Computed values

When Cs3PtO4 (space group I4/mmm) is calculated with r2SCAN+rVV10, the magnetization M is 0.0 μB/atom.

We ran DFT-r2SCAN on OsSbP (space group P2_1/c) and found that its magnetization M is 0.0 μB/atom.

We ran DFT-r2SCAN on Dy2CoTcO6 (space group P21/m) (remark: 4f moments left out) and found that its magnetization M is 0.0 μB/atom.

We ran DFT-r2SCAN on LuCuW2O8 (space group P-1) and found that its magnetization M is 0.0 μB/atom.

We ran DFT-PBEsol on Ge9As2Te9 (space group Cm) and found that its magnetization M is 0.0 μB/atom.

When K3NiOTe (space group P21) is calculated with DFT-r2SCAN, the magnetization M is 0.0 μB/atom.

We ran DFT-r2SCAN on Ca2MnCo2Ge5 (space group Ibam) and found that its magnetization M is 0.0 μB/atom.

We ran DFT-r2SCAN on TlAgF4 (space group I41/amd) and found that its magnetization M is 0.0 μB/atom.

We ran r2SCAN+D4 on WCl6 (space group Cm) and found that its magnetization M is 0.0 μB/atom.

When Na2WO4 (space group Fd-3m) is calculated with DFT-PBE, the magnetization M is 0.0 μB/atom.

When Na2LiSb (space group F-43m) is calculated with r2SCAN+rVV10, the magnetization M is 0.0 μB/atom.

We ran DFT-r2SCAN on LiYb2F5 (space group I4_1/a) and found that its magnetization M is 0.0 μB/atom.

We ran r2SCAN+U on MnAsO4 (space group P2_1/c) and found that its magnetization M is 0.0 μB/atom.

When VP2O7 (space group P2_1) is calculated with PBE+U (remark: the magnetic order is undecided), the magnetization M is 0.1 μB/atom.

We ran DFT-r2SCAN on Ca3Ni2Be2P4 (space group P-3m1) and found that its magnetization M is 0.0 μB/atom.

When Pt2In3 (space group P-3m1) is calculated with DFT-r2SCAN, the magnetization M is 0.0 μB/atom.